DFT results

* Zr₃PtPd₂Al₃ in P31m, Au atom occupying a Pd lattice site, 1 in 6: r2SCAN electronic DOS in a window of about ±0.4 eV centered on the Fermi energy 0.610 states/eV per atom
* gahnite (ZnAl₂O₄), Pt atom occupying a Zn lattice site, 1 in 4: HSE06 (remark: doubtful: two programs disagree under PBEsol) maximum local spin moment 1.207 Bohr magnetons
* CaZnSi₂N₄ in I4̄: WC E_form -1.02 eV atom⁻¹
* Pd₄Cu₃In₂ in C2/m, (010) slab, 4.0 Å film: HISS electronic DOS in a window of about ±0.2 eV centered on the Fermi energy 0.379 states/eV per atom
* Ga₇P₂As₅ in Cm, Ge atom occupying an As lattice site (site 3 of 5), 1 in 10: PBEsol computed maximum gap around the Fermi energy 0.510 eV, computed energy separation between the highest filled and lowest empty states 0.000 eV
* TaV₂Ru in F4̄3m, (110) slab, 4.3 Å film: HSE06 vacuum work function 4.48 eV
* RuIrO₄ in I4₁md, neutral interstitial H atom, 24-atom cell: r2SCAN electronic DOS in a window of about ±0.4 eV centered on the Fermi energy 0.434 states/eV per atom
* PtPd₅GeSi₂ in Amm2, Cu atom occupying a Pd lattice site (site 3 of 3), 1 in 20: HSE06 electronic DOS in a window of about ±0.4 eV centered on the Fermi energy 0.140 states/eV per atom